Computed values

formula & system & theory & remark & result \\
\hline
elementary step NH2NH* + * → NHNH* + H* on W(110) & - & RPBE//rev-vdW-DF2 & - & intrinsic activation energy of the surface step, from the adsorbed reactant 1.08 eV \\
elementary step CHCHCHCC* → CHCHCH* + C2* over the Si termination of CoSi2(111) covered by an additional 16.1 Si atoms per nm² & periodic surface cell of 1.12 square nanometres & rev-vdW-DF2 & this method missed its lab check on clean surfaces' barriers; the surface itself rearranges & intrinsic activation energy of the surface step, from the adsorbed reactant 1.61 eV; transition-state destabilization relative to the clean surface, both energies referenced to the gas (positive = less stable) 1.06 eV \\
elementary step BHBr* + * → BH* + Br* on Mo(321) & - & RPBE//rev-vdW-DF2 & - & intrinsic activation energy of the surface step, from the adsorbed reactant 0.00 eV \\
the reaction CH3C(C)CC(CH2)CH2* → CH3C(C)CC(CH)CH2* + H* on Ru(10-15) & - & optB88-vdW//rev-vdW-DF2 & the same calculation in rev-vdW-DF2 missed its lab check & intrinsic activation energy of the surface step, from the adsorbed reactant 0.67 eV \\
splitting of chemisorbed SiH3Br into adsorbed SiH3 and a bromine adatom on Si-terminated NbSi2(10-12) & - & rev-vdW-DF2 & this method missed its lab check; it probably has a faster way to split & intrinsic activation energy of the surface step, from the adsorbed reactant 0.10 eV; apparent activation energy relative to the gas-phase reactant -0.91 eV \\
surface reaction Al(N(CH3)2)Cl2(ads) → AlCl2(ads) + N(CH3)2(ads) on Al-terminated γ-TiAl(110) & - & rev-vdW-DF2 & this method missed its lab check & intrinsic activation energy of the surface step, from the adsorbed reactant 0.92 eV; apparent activation energy relative to the gas-phase reactant -1.53 eV \\
surface dissociation step N2H4* + * → NH2NH* + H* on Hf/N-terminated HfN(100) & - & RPBE//rev-vdW-DF2 & the program warned about an electronic state; the barrier may be too low, as DFT didn't follow the whole path & intrinsic activation energy of the surface step, from the adsorbed reactant 0.72 eV \\
scission of surface-bound CNH into surface-bound NH and a carbon adatom on the Al/Ni termination of NiAl(110) & - & rev-vdW-DF2 & this method missed its lab check & intrinsic activation energy of the surface step, from the adsorbed reactant 1.01 eV \\
Rh(CH3C(O)CHC(CH2)O)* → Rh* + CH3C(O)CHC(CH2)O* on Rh(211) & - & RPBE//rev-vdW-DF2 & the barrier may be far too high, as the path may not begin at the reactant's lowest pose & intrinsic activation energy of the surface step, from the adsorbed reactant 1.01 eV \\
ligand-loss step on Al/Rh-terminated RhAl(110) (Rh(CH3C(O)CC(CH3)O)(CO)2* → Rh(CO)2* + CH3C(O)CC(CH3)O*) & - & RPBE//rev-vdW-DF2 & - & intrinsic activation energy of the surface step, from the adsorbed reactant 0.06 eV \\
dissociation step *CH3CH → *CH3 + *CH on the (110) facet of IrAl terminated by both Al and Ir & - & rev-vdW-DF2 & this method missed its lab check & intrinsic activation energy of the surface step, from the adsorbed reactant 1.31 eV \\
dissociation of adsorbed CH3N(CH)CH2 into adsorbed CH3N(C)CH2 and an adsorbed H atom on Ni-terminated δ-Ni2Si(100) (axes b < a < c) & - & RPBE//rev-vdW-DF2 & - & intrinsic activation energy of the surface step, from the adsorbed reactant 1.15 eV \\
dissociation of adsorbed SiH2 into adsorbed SiH and H on Mo/Si-terminated tetragonal MoSi2(110) & - & RPBE//rev-vdW-DF2 & only an estimate, as no saddle converged; the top lies below the separated reactants or products & intrinsic activation energy of the surface step, from the adsorbed reactant 0.10 eV \\
the reaction Ir(CH2CHCCH2)* → Ir* + CH2CHCCH2* on Ir(111) & - & optB88-vdW//rev-vdW-DF2 & the same calculation in rev-vdW-DF2 missed its lab check & intrinsic activation energy of the surface step, from the adsorbed reactant 0.54 eV \\
CH3CHCH2N(CH3)CH3* → CH3CHCH2* + N(CH3)2* on Al-terminated θ-CuAl2(001) & - & optB88-vdW//rev-vdW-DF2 & the same calculation in rev-vdW-DF2 missed its lab check & intrinsic activation energy of the surface step, from the adsorbed reactant 1.03 eV \\
decomposition of surface-bound SiHOC(CH3)(CHC(CH3)(O)) to adsorbed acetylacetonate and adsorbed SiH on copper (111) & acac: acetylacetonate & r2SCAN+rVV10//rev-vdW-DF2 & the same calculation in rev-vdW-DF2 missed its lab check & intrinsic activation energy of the surface step, from the adsorbed reactant 0.67 eV \\
CHCHCHCHC* dissociation to CCHCHCHC* and H* on NiSi(010) with mixed Ni/Si termination (indexed with b < a < c) & - & r2SCAN+rVV10//rev-vdW-DF2 & the same calculation in rev-vdW-DF2 missed its lab check; the surface itself rearranges & intrinsic activation energy of the surface step, from the adsorbed reactant 1.44 eV \\
elementary step CH2NH2* + * → CH2* + NH2* on Si-terminated TaSi2(10-12) & - & RPBE//rev-vdW-DF2 & - & intrinsic activation energy of the surface step, from the adsorbed reactant 1.16 eV \\
surface dissociation step AlH2Cl* + * → AlH2* + Cl* on Al/Sc-terminated Al3Sc(111) & - & r2SCAN+rVV10//rev-vdW-DF2 & the same calculation in rev-vdW-DF2 missed its lab check; the saddle has no imaginary mode on a rigid slab & intrinsic activation energy of the surface step, from the adsorbed reactant 0.12 eV; apparent activation energy relative to the gas-phase reactant -1.78 eV \\
the reaction CHOH* → COH* + H* on Al-terminated RuAl(100) & - & optB88-vdW//rev-vdW-DF2 & the same calculation in rev-vdW-DF2 missed its lab check & intrinsic activation energy of the surface step, from the adsorbed reactant 1.10 eV \\
the reaction cyclo[CH2CH2CH2CH2CH]* → cyclo[CH2CH2CH2CHCH]* + H* on Ru/Si-terminated CsCl-type RuSi(110) & - & RPBE//rev-vdW-DF2 & - & intrinsic activation energy of the surface step, from the adsorbed reactant 0.79 eV \\
elementary step Al(CH3)Cl2* + * → AlCl2* + CH3* on Al-terminated Al3Ti(110) & - & rev-vdW-DF2 & this method missed its lab check; the top lies below the separated reactants or products & intrinsic activation energy of the surface step, from the adsorbed reactant 0.35 eV; apparent activation energy relative to the gas-phase reactant -1.42 eV \\
H loss from adsorbed CH2C(CH2)NH2 to give CH2C(CH)NH2* and H* on β-Mo2N(001) with Mo/N termination & - & r2SCAN+rVV10//rev-vdW-DF2 & the same calculation in rev-vdW-DF2 missed its lab check; the program warned about an electronic state & intrinsic activation energy of the surface step, from the adsorbed reactant 0.51 eV \\
splitting of chemisorbed CH2CH into adsorbed C2H2 and a hydrogen adatom on Si-terminated WSi2(112) with the tetragonal structure & - & RPBE//rev-vdW-DF2 & - & intrinsic activation energy of the surface step, from the adsorbed reactant 1.51 eV \\
splitting of adsorbed SiBrCl2 into adsorbed SiBrCl and one chlorine adatom on the silicon-terminated (210) face of TiSi (axis lengths b < c < a) & - & optB88-vdW//rev-vdW-DF2 & the same calculation in rev-vdW-DF2 missed its lab check & intrinsic activation energy of the surface step, from the adsorbed reactant 0.12 eV \\
elementary step CF3* + * → CF2* + F* on Co(0001) & - & RPBE//rev-vdW-DF2 & - & intrinsic activation energy of the surface step, from the adsorbed reactant 0.30 eV \\
elementary step SiHCl2* + * → SiHCl* + Cl* on Ni(111) & - & optB88-vdW//rev-vdW-DF2 & the same calculation in rev-vdW-DF2 missed its lab check & intrinsic activation energy of the surface step, from the adsorbed reactant 0.04 eV \\
splitting of chemisorbed AlBrCl3 into adsorbed AlCl3 and a bromine adatom on Al-terminated Al3Ta(110) & - & rev-vdW-DF2 & this method missed its lab check & intrinsic activation energy of the surface step, from the adsorbed reactant 0.02 eV \\
the reaction SiHI* → SiI* + H* on Si-terminated PtSi(011) (axes b < a < c) & - & optB88-vdW//rev-vdW-DF2 & the same calculation in rev-vdW-DF2 missed its lab check & intrinsic activation energy of the surface step, from the adsorbed reactant 0.43 eV \\
CoSi(100), Co/Si-terminated: cyclo[CH(SiI)CHCHCHCH]* → cyclo[CH(Si)CHCHCHCH]* + I* & - & r2SCAN+rVV10//rev-vdW-DF2 & the same calculation in rev-vdW-DF2 missed its lab check; the slab's lower magnetic state isn't used & intrinsic activation energy of the surface step, from the adsorbed reactant 0.86 eV \\